Computed values

ScGaAlN₃ [Cmc2₁, orthorhombic]; r2SCAN; lattice constant a 3.262 Å; unit-cell parameter b 17.31 Å; lattice parameter c 5.047 Å
Ba₂Pt₅Si [I4mm, tetragonal], Pb_Si, 1 in 4; r2SCAN; lattice constant a 5.959 Å; lattice parameter c 10.62 Å; average distance from the impurity site to the 5 nearest atoms 2.783 Å; volumetric strain based on volume per atom 3.491 %
VNi₁₄Ga [P4/mmm, tetragonal]; r2SCAN (remark: doubtful); lattice constant a 4.961 Å; lattice parameter c 6.994 Å
BaRuO₄ [P2₁/c, monoclinic], N_O (site 4 of 4), 1 in 16; HSE06; lattice constant a 7.298 Å; unit-cell parameter b 7.853 Å; lattice parameter c 9.199 Å; mean shortest interatomic distance from the doping site 1.639 Å; volumetric strain based on volume per atom 0.400 %
Sn₂Si₂CGe₃ [Cmm2, orthorhombic]; PBEsol; lattice constant a 7.848 Å; unit-cell parameter b 15.61 Å; lattice parameter c 5.553 Å
YZrN₂ [P4/mmm, tetragonal]; r2SCAN; lattice constant a 3.346 Å; lattice parameter c 4.714 Å
CdAlSbSe [R3m, rhombohedral]; r2SCAN; lattice constant a 4.350 Å; lattice parameter c 21.24 Å
W₄Mo₂C₃ [Cm, monoclinic]; r2SCAN; lattice constant a 5.230 Å; unit-cell parameter b 9.039 Å; lattice parameter c 4.744 Å; mass per unit volume 14.27 g/cm³; average nearest-neighbor distance 2.100 Å; lattice angle β of the conventional cell 90.08 °
Cs₂Ag₂HfSe₄ [C222, orthorhombic], Sc_Hf, 1 in 4; r2SCAN; lattice constant a 6.326 Å; unit-cell parameter b 14.50 Å; lattice parameter c 6.314 Å; average distance from the impurity site to the 4 nearest atoms 2.566 Å; volumetric strain based on volume per atom -0.118 %
LiNbO3-type ZnTiO3 [R3c]; PBEsol; lattice constant a 5.076 Å; lattice parameter c 13.73 Å; mass per unit volume 5.244 g/cm³; average nearest-neighbor distance 1.894 Å; average distance between Ti and its 3 nearest neighbours 1.865 Å; vs measured: a = 5.095, c = 13.718 Å (LiNbO3 type); ZnTiO3 (R-3): density 5.12 g/cm³ (298 K)
Bi3SeS3 [P21/m]; PBEsol; lattice constant a 9.035 Å; unit-cell parameter b 3.832 Å; lattice parameter c 11.34 Å; mass per unit volume 6.789 g/cm³; average nearest-neighbor distance 2.749 Å; lattice angle β of the conventional cell 90.81 °
NbWMo [C2/m, monoclinic]; r2SCAN; lattice constant a 9.600 Å; unit-cell parameter b 4.520 Å; lattice parameter c 5.560 Å; mass per unit volume 12.57 g/cm³; average nearest-neighbor distance 2.753 Å; lattice angle β of the conventional cell 125.3 °
Y₂TeSe [R3m, rhombohedral], Cl_Se, 1 in 7; r2SCAN; lattice constant a 4.093 Å; lattice parameter c 21.84 Å; average distance from the impurity site to the 6 nearest atoms 2.867 Å; volumetric strain based on volume per atom -0.667 %
Ga₃S₄ [I4₁/amd, tetragonal], Zn_Ga (4-fold site), 1 in 12; r2SCAN; lattice constant a 7.188 Å; lattice parameter c 10.25 Å; average distance from the impurity site to the 4 nearest atoms 2.341 Å; volumetric strain based on volume per atom -0.792 %
Ga2PAs [P1], Al substituting for Ga (site 3 of 4), under +2% of biaxial strain in the (010) plane ({110} on the underlying cubic axes), 1 in 16; PBEsol; lattice constant a 3.884 Å; unit-cell parameter b 6.909 Å; lattice parameter c 6.930 Å; average distance from the impurity site to the 4 nearest atoms 2.434 Å; volumetric strain based on volume per atom 0.043 %
Ta4Mo5 [I4/mmm]; r2SCAN; lattice constant a 9.666 Å; lattice parameter c 3.198 Å
TaSe₂ [P-6m2, hexagonal]; r2SCAN+D3(BJ); lattice constant a 3.447 Å; lattice parameter c 25.64 Å; vs measured: a = 3.436 Å (4Ha)
SrO₆Br₂ [Cc, monoclinic], S_O (site 6 of 6), 1 in 24; r2SCAN; lattice constant a 7.599 Å; unit-cell parameter b 11.80 Å; lattice parameter c 7.441 Å; mean shortest interatomic distance from the doping site 2.142 Å; volumetric strain based on volume per atom 1.613 %
Ta3RhPt2 [P4/mmm]; r2SCAN; lattice constant a 2.815 Å; lattice parameter c 12.08 Å; mass per unit volume 17.98 g/cm³; average nearest-neighbor distance 2.793 Å; average distance between Rh and its 12 nearest neighbours 2.786 Å
ZrCu₄Al₈ [C2/m, monoclinic]; r2SCAN; lattice constant a 10.01 Å; unit-cell parameter b 8.613 Å; lattice parameter c 5.050 Å
In₂AlBAs₄ [Amm2, orthorhombic], Si_B, 1 in 4; r2SCAN; lattice constant a 4.073 Å; unit-cell parameter b 8.019 Å; lattice parameter c 11.52 Å; average distance from the impurity site to the 4 nearest atoms 2.507 Å; volumetric strain based on volume per atom 2.252 %
Mg₂BiVO₆ [Cmcm, orthorhombic]; r2SCAN; lattice constant a 7.909 Å; unit-cell parameter b 12.31 Å; lattice parameter c 5.447 Å
zinc-blende BN, P_N, 1 in 27; r2SCAN; lattice constant a 3.654 Å; average distance from the impurity site to the 4 nearest atoms 1.769 Å; volumetric strain based on volume per atom 3.475 %
hexagonal CsCdBr₃, Hg_Cd, 1 in 12; HSE06; lattice constant a 7.845 Å; lattice parameter c 6.861 Å; average distance from the impurity site to the 6 nearest atoms 2.825 Å; volumetric strain based on volume per atom 0.163 %
ScPt2Zn [I4/mmm]; r2SCAN; lattice constant a 4.103 Å; lattice parameter c 7.427 Å
MnCo₂Ge [Fm-3m, cubic], Al_Mn, 1 in 8; PBEsol; lattice constant a 5.656 Å; average distance from the impurity site to the 8 nearest atoms 2.439 Å; volumetric strain based on volume per atom 0.130 %
MnHgTe₂ [R-3m, rhombohedral]; PBEsol; lattice constant a 3.800 Å; lattice parameter c 23.65 Å; mass per unit volume 8.600 g/cm³; average nearest-neighbor distance 2.819 Å; shortest interatomic contact 2.670 Å
Ca₃SiO [Imma, orthorhombic], C_Si, 1 in 6; r2SCAN; lattice constant a 6.629 Å; unit-cell parameter b 9.362 Å; lattice parameter c 6.562 Å; volumetric strain based on volume per atom -1.836 %
CoCu2Al2 [I4mm], Ni substituting for Co, 1 in 5; r2SCAN; lattice constant a 2.961 Å; lattice parameter c 13.97 Å; average distance from the impurity site to the 14 nearest atoms 2.651 Å; volumetric strain based on volume per atom 0.264 %
WSnS₄ [P-3m1, trigonal], P_S (site 3 of 4), 1 in 24; r2SCAN+D3(BJ); lattice constant a 3.375 Å; lattice parameter c 24.49 Å; average distance from the impurity site to the 3 nearest atoms 2.441 Å; volumetric strain based on volume per atom -0.011 %
ScHfRuNi [F-43m, cubic]; r2SCAN; lattice constant a 6.374 Å
rock-salt SnSe [Fm-3m, cubic], Si_Se, 1 in 16; r2SCAN; lattice constant a 5.979 Å; average distance from the impurity site to the 6 nearest atoms 2.829 Å; volumetric strain based on volume per atom -2.142 %